Calculated properties

| formula | space group | theory | result |
|---|---|---|---|
| Co3Ga9Ho2 | Cmcm, no. 63 | r²SCAN | Ga 4p electron count per atom (filled states) 2.1; centre of gravity of the occupied Ga 4p states with respect to the Fermi energy -3.76 eV |
| Ba5Zn | P4/mmm | r²SCAN | Ba 5p electron count per atom (filled states) 6.0; centre of gravity of the occupied Ba 5p states with respect to the Fermi energy -14.69 eV; Zn 3d electron count per atom (filled states) 10; centre of gravity of the occupied Zn 3d states with respect to the Fermi energy -7.12 eV |
| LaCuNb2O7Br | P4/mmm | r²SCAN+U | La 5d electron count per atom (filled states) 1.1; centre of gravity of the occupied La 5d states with respect to the top of the valence band -3.67 eV; La 4f electron count per atom (filled states) 0.2; centre of gravity of the occupied La 4f states with respect to the top of the valence band -2.58 eV; Cu 3d electron count per atom (filled states) 9.2; centre of gravity of the occupied Cu 3d states with respect to the top of the valence band -4.01 eV |
| InIrZr | Pnma, no. 62 | r²SCAN | In 5p electron count per atom (filled states) 2.3; centre of gravity of the occupied In 5p states with respect to the Fermi energy -3.43 eV |
| S6SbY3 | Cmc21, no. 36 | r²SCAN | Y 4d electron count per atom (filled states) 1.7; Sb 5s electron count per atom (filled states) 1.9; centre of gravity of the occupied Sb 5s states with respect to the top of the valence band -8.30 eV; Sb 5p electron count per atom (filled states) 2.3; S 3p electron count per atom (filled states) 4.7; centre of gravity of the occupied S 3p states with respect to the top of the valence band -2.60 eV |
| C5H5F3N2O3 | P21/c, no. 14 | r²SCAN+rVV10 | C 2p electron count per atom (filled states) 2.0; centre of gravity of the occupied C 2p states with respect to the top of the valence band -6.06 eV; H 1s electron count per atom (filled states) 0.5; centre of gravity of the occupied H 1s states with respect to the top of the valence band -6.92 eV; O 2p electron count per atom (filled states) 4.8; centre of gravity of the occupied O 2p states with respect to the top of the valence band -3.08 eV |
| O3PdRa2 | Immm, no. 71 | r²SCAN | Pd 4d electron count per atom (filled states) 8.6; centre of gravity of the occupied Pd 4d states with respect to the top of the valence band -2.77 eV; O 2p electron count per atom (filled states) 5.3; centre of gravity of the occupied O 2p states with respect to the top of the valence band -2.56 eV |
| CeMnSi2 | Cmcm, no. 63 | r²SCAN | Si 3p electron count per atom (filled states) 2.9; centre of gravity of the occupied Si 3p states with respect to the Fermi energy -3.41 eV |